ωB97M-V without VV10//ωB97X-D3(BJ) run on gaseous PdH2, name: palladium dihydride (remark: not checked against measurements; a species has a lower, rearranged form) finished: mean static electronic polarisability = 5.67 Å³
ωB97M-V without VV10//ωB97X-D3(BJ) run on gaseous ZrCp(OH), name: (cyclopentadienyl)(hydroxo)zirconium (remark: not checked against measurements) finished: mean static electronic polarisability = 17.8 Å³
ωB97M-V without VV10//ωB97X-D3(BJ) run on gaseous W(iPr)F5, name: pentafluoro(isopropyl)tungsten (remark: not checked against measurements) finished: mean static electronic polarisability = 12.7 Å³
ωB97M-V without VV10//ωB97X-D3(BJ) run on gaseous Ru(acac)2(CO)2, name: bis(acetylacetonato)dicarbonylruthenium (remark: not checked against measurements) finished: mean static electronic polarisability = 30.7 Å³
ωB97M-V without VV10//ωB97X-D3(BJ) run on gaseous HfCl4(NH3), name: amminetetrachlorohafnium (remark: not checked against measurements) finished: mean static electronic polarisability = 15.9 Å³
ωB97M-V without VV10//ωB97X-D3(BJ) run on gaseous ZrF3, name: zirconium trifluoride (remark: not checked against measurements) finished: mean static electronic polarisability = 6.65 Å³
ωB97M-V without VV10//ωB97X-D3(BJ) run on gaseous HfCl3(acac), name: (acetylacetonato)trichlorohafnium (remark: not checked against measurements) finished: mean static electronic polarisability = 22.6 Å³
ωB97M-V without VV10//ωB97X-D3(BJ) run on gaseous TaCl4(acac), name: (acetylacetonato)tetrachlorotantalum (remark: not checked against measurements) finished: mean static electronic polarisability = 25.8 Å³
ωB97M-V without VV10//ωB97X-D3(BJ) run on gaseous GaCl2(PH3), name: dichloro(phosphine)gallium (remark: not checked against measurements) finished: mean static electronic polarisability = 13.9 Å³
ωB97M-V without VV10//ωB97X-D3(BJ) run on gaseous FeH(CO)2, name: dicarbonylhydridoiron (remark: not checked against measurements; a ground state's spin is unsure) finished: mean static electronic polarisability = 10.6 Å³
ωB97M-V without VV10//ωB97X-D3(BJ) run on gaseous MoO2Cl2, name: dichlorodioxomolybdenum (remark: not checked against measurements) finished: mean static electronic polarisability = 10.6 Å³
ωB97M-V without VV10//ωB97X-D3(BJ) run on gaseous MoCl4(NCMe)2, name: bis(acetonitrile)tetrachloromolybdenum (remark: not checked against measurements) finished: mean static electronic polarisability = 26.0 Å³
ωB97M-V without VV10//ωB97X-D3(BJ) run on gaseous InMe2(dmae), name: (2-dimethylaminoethoxo)dimethylindium (remark: not checked against measurements) finished: mean static electronic polarisability = 18.2 Å³
ωB97M-V without VV10//ωB97X-D3(BJ) run on gaseous TaF4(NHtBu), name: (tert-butylamido)tetrafluorotantalum (remark: not checked against measurements) finished: mean static electronic polarisability = 14.6 Å³
ωB97M-V without VV10//ωB97X-D3(BJ) run on gaseous LuMe, name: methyllutetium (remark: not checked against measurements) finished: mean static electronic polarisability = 17.5 Å³
ωB97M-V without VV10//ωB97X-D3(BJ) run on gaseous CoCl(CO)3, name: tricarbonylchlorocobalt (remark: not checked against measurements; a ground state's spin is unsure) finished: mean static electronic polarisability = 12.9 Å³
ωB97M-V without VV10//ωB97X-D3(BJ) run on gaseous Ni(CO)4, name: tetracarbonylnickel (remark: not checked against measurements) finished: mean static electronic polarisability = 12.9 Å³
ωB97M-V without VV10//ωB97X-D3(BJ) run on gaseous SnCpCl3, name: trichloro(cyclopentadienyl)tin (remark: not checked against measurements) finished: mean static electronic polarisability = 20.1 Å³
ωB97M-V without VV10//ωB97X-D3(BJ) run on gaseous SnMeBr2, name: dibromo(methyl)tin (remark: not checked against measurements) finished: mean static electronic polarisability = 15.3 Å³
ωB97M-V without VV10//ωB97X-D3(BJ) run on gaseous ScCl2(NCO), name: dichloro(isocyanato)scandium (remark: not checked against measurements) finished: mean static electronic polarisability = 12.6 Å³
ωB97M-V without VV10//ωB97X-D3(BJ) run on gaseous PbBr3, name: lead tribromide (remark: not checked against measurements) finished: mean static electronic polarisability = 18.8 Å³
ωB97M-V without VV10//ωB97X-D3(BJ) run on gaseous Ta(NEt2), name: (diethylamido)tantalum (remark: not checked against measurements) finished: mean static electronic polarisability = 21.0 Å³
ωB97M-V without VV10//ωB97X-D3(BJ) run on gaseous MoO2(NMe2)2, name: bis(dimethylamido)dioxomolybdenum (remark: not checked against measurements) finished: mean static electronic polarisability = 17.6 Å³
ωB97M-V without VV10//ωB97X-D3(BJ) run on gaseous Cu(OEt), name: ethoxocopper (remark: not checked against measurements) finished: mean static electronic polarisability = 8.44 Å³
ωB97M-V without VV10//ωB97X-D3(BJ) run on gaseous TiFCl3, name: trichlorofluorotitanium (remark: not checked against measurements) finished: mean static electronic polarisability = 11.6 Å³
ωB97M-V without VV10//ωB97X-D3(BJ) run on gaseous GaMe(dmae), name: (2-dimethylaminoethoxo)(methyl)gallium (remark: not checked against measurements) finished: mean static electronic polarisability = 16.6 Å³
ωB97M-V without VV10//ωB97X-D3(BJ) run on gaseous TeOF, name: fluorooxotellurium (remark: not checked against measurements) finished: mean static electronic polarisability = 5.93 Å³
ωB97M-V without VV10//ωB97X-D3(BJ) run on gaseous Y(MeCp), name: (methylcyclopentadienyl)yttrium (remark: not checked against measurements; a ground state's spin is unsure) finished: mean static electronic polarisability = 28.7 Å³
ωB97M-V without VV10//ωB97X-D3(BJ) run on gaseous TiF4(NMe3), name: tetrafluoro(trimethylamine)titanium (remark: not checked against measurements) finished: mean static electronic polarisability = 12.1 Å³
ωB97M-V without VV10//ωB97X-D3(BJ) run on gaseous HfCl3(OH), name: trichloro(hydroxo)hafnium (remark: not checked against measurements) finished: mean static electronic polarisability = 12.5 Å³
ωB97M-V without VV10//ωB97X-D3(BJ) run on gaseous BiF2, name: bismuth difluoride (remark: not checked against measurements) finished: mean static electronic polarisability = 6.20 Å³
ωB97M-V without VV10//ωB97X-D3(BJ) run on gaseous Zr(MeCp)2Me(OMe), name: methoxo(methyl)bis(methylcyclopentadienyl)zirconium (remark: not checked against measurements) finished: mean static electronic polarisability = 29.2 Å³